DFT results

Formula  Symmetry  Case  Method  Remark  Result
HfPtSSe3  P3m1  +1.5% biaxial strain in the (0001) plane  r2SCAN+D3(BJ)  -  E(ε) − E(0) 5.372 meV per atom; mean in-plane stress σ$_{∥}$ (positive = tensile) 2.468 GPa
ZnAl$_{2}$Se$_{4}$  P$\bar{4}$2m  uniaxial strain ∥ [110]: +0.75%  GGA-PBEsol  without LO-TO splitting  ω$_{max}$(Γ) 400 cm-1
ordered Ba$_{0.5}$Sr$_{2.5}$SiO$_{5}$  Fmm2  under biaxial strain of -3.6% in the (001) plane, other dimensions fixed  GW (G0W0@r2SCAN)  -  calculated band gap E$_{g}$ 5.81 eV
RbTlCuAuI4  C2  +1% uniaxial strain along [100]  HSE06  -  E(ε) − E(0) 0.175 meV per atom; tension-positive uniaxial stress 0.114 GPa